First-principles data

Ba4SeS3I4 (C2) by hybrid DFT (HSE06) → calculated band-gap energy 2.2 eV